Calculated properties

Crystal	Space group	System	Functional	Remark	Formation energy E$_{f}$ [eV]
orthorhombic CoLa$_{2}$O$_{4}$	-	V$_{O}^{0}$ defect (6-fold site), 28-atom cell, from the pure elements	HSE06 hybrid DFT	doubtful: it includes the strain energy of another functional's geometry	4.61
Y3Ir2Pd	Cmmm	neutral Pd-on-Ir antisite, 24-atom cell, from the pure elements	DFT-LDA	doubtful: it includes the strain energy of another functional's geometry	-0.41
Ca2Rh4AlSi3	P-4m2	neutral Al vacancy, 40-atom cell, from the pure elements	HSE06 hybrid DFT	doubtful: it includes the strain energy of another functional's geometry	1.55
Hf$_{2}$GeAs$_{3}$	P-4m2	V$_{Hf}^{0}$ defect, 24-atom cell, from the pure elements	r2SCAN meta-GGA	-	4.74
MgIrP	P31m	neutral O interstitial, 27-atom cell, from the pure elements	r2SCAN meta-GGA	-	0.02
gallium aluminum arsenide Ga$_{2}$Al$_{5}$As$_{7}$	Cm	V$_{Al}^{0}$ defect (site 2 of 5), 42-atom cell, from the pure elements	r2SCAN meta-GGA	-	4.65
Ga4AsSb3	Cm	neutral Ga vacancy (site 1 of 6), 32-atom cell, from the pure elements	HSE06 hybrid DFT	doubtful: it includes the strain energy of another functional's geometry	2.99
As$_{2}$Te$_{5}$	C2/m	Te$_{i}^{0}$ defect, 35-atom cell, Te-rich	HSE06+D3(BJ)	doubtful: it includes the strain energy of another functional's geometry	1.01
Mo$_{4}$TaCN$_{4}$	P3m1	V$_{N}^{0}$ defect (site 3 of 4), 40-atom cell, from the pure elements	vdW-DF3-opt2	doubtful: it includes the strain energy of another functional's geometry	1.50
tungsten molybdenum vanadium sulfide WMo$_{2}$VS$_{8}$	P-6m2	Vac$_{S}^{0}$ defect (site 4 of 4), 36-atom cell, from the pure elements	HSE06+D3(BJ)	doubtful: it includes the strain energy of another functional's geometry	2.05
Sc2Ru3Co	R-3m	neutral Sc-on-Ru antisite, 24-atom cell, from the pure elements	MACE-MPA-0 (machine-learned potential)	-	0.39
lanthanum iridium copper arsenide La$_{2}$Ir$_{4}$CuAs$_{3}$	P-4m2	V$_{La}^{0}$ defect, 30-atom cell, from the pure elements	r2SCAN+D3(BJ)	doubtful: it includes the strain energy of another functional's geometry	5.34
ordered Hf$_{0.25}$Zr$_{0.25}$Ti$_{0.5}$N	R-3m	H$_{i}^{0}$ defect, 32-atom cell, from the pure elements	optB88-vdW	doubtful: it includes the strain energy of another functional's geometry	1.75
Ba2ZrPdO6	Fm-3m	neutral O vacancy, 40-atom cell, from the pure elements	SevenNet-l3i5 (machine-learned potential)	-	2.24
Ni$_{2}$AuZn intermetallic	P4/mmm	Zn$_{Au}^{0}$ defect, 32-atom cell, from the pure elements	DFT-LDA	doubtful: it includes the strain energy of another functional's geometry	-0.46
lead cadmium selenide PbCdSe$_{2}$	R3m	V$_{Cd}^{0}$ defect, 28-atom cell, from the pure elements	r2SCAN+rVV10	doubtful	3.10